{"formula": "Al3 Co3 Cu1 Ru1", "sg": "P4mm", "case": "neutral Ru-on-Al antisite (next to 8 Al, 4 Co, 1 Cu and 1 Ru), 32-atom host supercell", "xc": "HSE", "DOS near EF (about ±0.4 eV) [states/eV per atom]": 0.259, "degree of spin polarisation around EF [%]": -6.17, "net spin magnetization integrated over the cell [μ_B]": 20.96, "max. atomic spin moment ms [μ_B]": 2.189}
{"formula": "AcZn2VN4", "sg": "I-42m", "case": "neutral V-on-Ac antisite, 32-atom cell", "xc": "HSE", "computed max. energy gap near EF [eV]": 2.150, "computed energy of the lowest unoccupied state relative to the highest occupied state [eV]": 2.150, "net spin magnetization integrated over the cell [μ_B]": 2, "max. atomic spin moment ms [μ_B]": 1.792}